The reaction Si2Cl6 → SiCl3* + SiCl3* (dissociative adsorption; SiCl3 = trichlorosilyl) on bare Si(100)-p(2×2) with buckled dimers (1.18 nm² cell) was studied in r2SCAN+rVV10, where its length of the new Si-Si bond in the product (shorter of two) equals 2.33 Å and its length of the new Si-Si bond in the product (longer of two) equals 2.34 Å.